DFT results

formula	system	functional	remark	result
amorphous In2O3	In atom (bonded to 6 O; 3.94 Å from the defect) at an O vacancy (charge +2; the missing O was bonded to 3 In; nearest metals In at 2.2 Å, In at 2.4 Å, In at 2.6 Å, In at 3.0 Å and In at 3.4 Å)	DFT (r2SCAN)	such values missed their lab check, which had only other elements; a learned potential made the glass	nuclear quadrupole interaction constant C_Q(¹¹⁵In) -191 MHz; electric-field-gradient (EFG) asymmetry η 0.49
amorphous In-Ga oxide (In:Ga = 3:1)	In atom (bonded to 6 O; 3.52 Å from the defect) at interstitial H (charge -1; as H on metal; nearest metals In at 1.8 Å, In at 1.9 Å, In at 3.0 Å, In at 3.1 Å and In at 3.1 Å)	DFT (r2SCAN)	such values missed their lab check, which had only other elements; a learned potential made the glass; usually not the lowest form at this charge; the sign means little, as η is near 1	nuclear quadrupole interaction constant C_Q(¹¹⁵In) -152 MHz; electric-field-gradient (EFG) asymmetry η 0.91
non-crystalline In-Zn oxide of metal composition In:Zn = 5:1	In atom (bonded to 5 O; to 6 O without the defect; 2.73 Å from the defect) at interstitial H (charge +1; as a hydroxyl; nearest metals In at 2.6 Å, In at 2.7 Å, In at 2.8 Å, In at 2.9 Å and In at 3.0 Å)	HSE06 on r2SCAN geometries	such values missed their lab check, which had only other elements; a learned potential made the glass	nuclear quadrupole interaction constant C_Q(¹¹⁵In) -175 MHz
amorphous In-Zn oxide (In:Zn = 2:1)	In atom (bonded to 6 O at 2.13 to 2.27 Å), defect-free, quenched sample 6	LAK on r2SCAN geometries	such values missed their lab check, which had only other elements; a learned potential made the glass	nuclear quadrupole interaction constant C_Q(¹¹⁵In) 121 MHz
amorphous In-Ga-Zn oxide (In:Ga:Zn = 3:2:1)	In atom (with a share of the trapped electrons; neighbours O at 2.27, 2.29, 2.31 and 2.42 Å; nearest metal Ga at 2.85 Å; 1.67 Å from the defect) at an O vacancy holding one H (charge -1; as H on metal; the missing O was bonded to 1 In, 1 Ga and 1 Zn; nearest metals In at 1.7 Å, Ga at 1.8 Å, Ga at 2.7 Å, Ga at 3.1 Å and In at 3.7 Å)	DFT (r2SCAN)	such values missed their lab check, which had only other elements; a learned potential made the glass; metals trap two of the electrons, and in HSE06 such forms are almost never as stable as charge +1; includes a lasting rearrangement of the glass	nuclear quadrupole interaction constant C_Q(¹¹⁵In) -237 MHz; electric-field-gradient (EFG) asymmetry η 0.24
non-crystalline In-Ga oxide of metal composition In:Ga = 2:1	In atom (bonded to 6 O; 3.07 Å from the defect) at interstitial H (charge +1; as a hydroxyl; nearest metals In at 2.5 Å, In at 2.5 Å, In at 2.6 Å, In at 2.9 Å and Ga at 3.0 Å)	LAK on r2SCAN geometries	such values missed their lab check, which had only other elements; a learned potential made the glass	nuclear quadrupole interaction constant C_Q(¹¹⁵In) 168 MHz